Calculated properties

cubic Li₂PtGa (space group F4̄3m); r²SCAN with spin–orbit coupling (remark: not checked against measurements); ρ₀ × λ, isotropic constant electron mean free path: 8.95 ×10⁻¹⁶ Ω m²
orthorhombic Ta₃B₄ (space group Immm), r2SCAN structure, axes a < b < c; HSE06; ρλ along the a axis at constant λ: 8.93 ×10⁻¹⁶ Ω m²; resistivity–mean free path product for transport along b, constant-λ approximation: 11.3 ×10⁻¹⁶ Ω m²; ρ₀λ product along c (constant mean free path approximation): 13.0 ×10⁻¹⁶ Ω m²; ratio λ/⟨σ⟩ of mean free path to direction-averaged conductivity (constant λ): 10.8 ×10⁻¹⁶ Ω m²